| Compound | Symmetry | Functional | Resistivity × MFP, worst axis [×10⁻¹⁶ Ω m²] |
|---|---|---|---|
| Hf3Ni2Rh intermetallic | Cmmm | DFT (r2SCAN) | 20.4 |